formula  space group  case  functional  remark  formation enthalpy [eV]
BaMg2PtAu  I4mm  neutral C interstitial, 25-atom cell, from the pure elements  HSE06  doubtful: it includes the strain energy of another functional's geometry  2.05
TaNbAsP  Cc  neutral tantalum-site vacancy (VTa) (site 2 of 2), 32-atom cell, from the pure elements  PET-OMat-S (machine-learned potential)  -  2.89
Ti3InS6  P-3m1  neutral titanium-site vacancy (VTi) (site 2 of 2), 30-atom cell, from the pure elements  r2SCAN  doubtful: it includes the strain energy of another functional's geometry  3.47
SnGe10Si  P3m1  neutral tin-site vacancy (VSn), 48-atom cell, from the pure elements  r2SCAN  doubtful  1.76
MgAg12Sn3  P4/mmm  neutral Ag vacancy (site 1 of 5), 32-atom cell, from the pure elements  BLYP  doubtful: it includes the strain energy of another functional's geometry  0.49
Sr2LaInTe4  P2/m  neutral strontium-site vacancy (VSr) (site 2 of 2), 32-atom cell, from the pure elements  TM  doubtful: it includes the strain energy of another functional's geometry  3.87
ZrNi5Si  P4/mmm  neutral nickel antisite on the silicon site (NiSi), 28-atom cell, from the pure elements  LDA  doubtful: it includes the strain energy of another functional's geometry  2.53
Ca3LaAl8  R3m  neutral aluminum-site vacancy (VAl) (site 4 of 4), 48-atom cell, from the pure elements  r²SCAN-L  doubtful: it includes the strain energy of another functional's geometry  1.40